According to transition-state theory on optB88-vdW//r2SCAN+rVV10, the reaction O-H* + MoF6 → O-MoF5* + HF on Cu2O(100) with 5.6 bridging OH per nm² (a model of copper's native oxide) (1.43 nm² cell, gas at 10 Pa) (remark: r2SCAN+rVV10 missed its lab check on sticking probabilities; a spin crossing wasn't calculated; a structure isn't fully relaxed; an electron probably moves on adsorption; the adsorbed molecule is an ion) has a log10 of the net rate per site in s⁻¹, ignoring competing reactions (150 °C) of 4.0, a log10 of the net rate per site in s⁻¹, ignoring competing reactions (250 °C) of 4.2, a log10 of the net rate per site in s⁻¹, ignoring competing reactions (350 °C) of 4.2 and a log10 of the net rate per site in s⁻¹, ignoring competing reactions (450 °C) of 4.1.
According to B2GP-PLYP-D3(BJ)//ωB97X-D3(BJ), the gas-phase dissociative ionization e⁻ + PhCOOH → Ph + HOCO⁺ + 2 e⁻ (parent molecule: benzoic acid) (remark: this method's mean absolute error is over its lab check's limit) has a thermochemical threshold energy at 0 K of 12.60 eV.
According to PBE0-D3(BJ)//ωB97X-D3(BJ), gaseous WCl3Br2⁻ (triplet, anion of: dibromotrichlorotungsten) (remark: the singlet is spin-contaminated, so the true gap is probably about twice this) has an electronic energy of the singlet relative to the triplet of 0.41 eV.
At the r²SCAN level, Hf0.5Zr0.5O2 (polar orthorhombic Pca2₁) doped with Sr on 6.25% of the cation sublattice and charge-balanced by vacancies on 3.12% of O sites ((111) film, +2% biaxial strain, Hf15Zr15Sr2O62 SQS cell, single domain, axis 1 = long axis, axis 3 ∥ P (fluorite reference)) (remark: not checked against measurements; the polar phase is strongly distorted) shows a piezoelectric constant d33,f of a clamped film (along its normal) of 1.47 pm/V.
At the optB88-vdW on rev-vdW-DF2 geometries level, an ordered monolayer of the alkyne C10H18 (R-C≡CH → RCC* + ½ H2, R = octyl) on pristine (111) facet of Cu (packing density 4.55 molecules/nm², 1 per supercell) (remark: not checked against measurements) shows a reaction energy per molecule (from the uncoated surface and the gas, negative if favourable) of -1.51 eV.
At the optB88-vdW//rev-vdW-DF2 level, SiHF2* on Mo(111) (remark: the same calculation in rev-vdW-DF2 missed its lab check) shows a formation energy (against HF(g), SiH4(g) and H2(g)) of -4.51 eV.
At the r²SCAN level, an O_i center in IGZO (InGaZnO4) (P2/m) (Ga and Zn ordered in rows, charge -2, C1 symmetry, atom: the defect's O, with 1 Ga and 3 Zn as neighbours) (remark: the defect has a further local mode, which wasn't calculated; may depend on the cell's size and k-points) shows an on-site force constant (stiffest axis, with all other atoms held) of 21.0 eV/Å², an on-site force constant (middle axis, with all other atoms held) of 13.1 eV/Å² and an on-site force constant (softest axis, with all other atoms held) of 10.1 eV/Å².
At the r2SCAN on HSE06 geometries level, the C_O–B_Si pair in quartz (silicon dioxide) (P3_221) (charge -1, spin 1, about C1 symmetry, nucleus: C with 1 B at 1.59 Å and 1 Si at 1.78 Å, part of the defect and with the most spin) (remark: in a test radical the isotropic part was over 25% off the all-electron value) shows an isotropic ¹³C hyperfine coupling a of 143 MHz and an axial ¹³C hyperfine coupling b (A∥ = a + 2b) of -37.2 MHz.
According to r²SCAN, substitutional Ni on Al sites at the NiAl(110)/3C-SiC(111) interface (Si-terminated SiC) (10:14 surface-cell coincidence at 10.9° rotation, SiC strained by 1.4% and -0.6%, one antisite atom per 1.16 nm²) (remark: not checked against measurements; an idealized interface, with no sites tried inside the SiC) has a segregation energy from a substitutional site in bulk NiAl (negative if bound) (most stable site) of -0.39 eV.
According to r2SCAN+rVV10, RuO4 adsorbed on TiN(111) surface with a full O monolayer at bulk-continuation N sites, one in three O present as O-H (0.93 nm² of surface per supercell) (remark: includes a rearrangement of the surface) has a shortest distance from the molecule's O to the surface's Ti of 1.81 Å, a shortest distance from the molecule's O to the surface's H of 1.75 Å, an elongation of the molecule's most stretched Ru-O bond on adsorption of 17 % and a net Bader charge of the adsorbed molecule of -1.55 e.
According to TASK, a Se vacancy with added F near the interface of amorphous HfO2 on monolayer WSe2 (1L-WSe2 side of interface 1, defect-interface separation 1.6 Å) (remark: one site in one model; a metastable level in HSE06; the same calculation in HSE06 missed its lab check) has a transition level above valence band of monolayer WSe2 (+1/0) of 0.88 eV.
At the ωB97M-V/SMD//B3LYP-D4 level, the aqueous cleavage of the Si-O bond of Si(OH)2-O in the ring Si(OH)2O(SiH2O)3 (a cluster model of SiO2) by F⁻ (extra explicit waters: 3, etchant: 1 M, mechanism: associative) (remark: this method missed its lab check) shows an electronic energy of the reactant complex relative to the separated reactants of -64.0 kJ/mol, an electronic energy of the first transition state relative to the separated reactants (Si-F forms) of -55.7 kJ/mol, an electronic energy of the intermediate relative to the separated reactants (adduct) of -63.9 kJ/mol, an electronic energy of the second transition state relative to the separated reactants (Si-O breaks) of -26.6 kJ/mol and an electronic energy of the product complex relative to the separated reactants of -48.4 kJ/mol.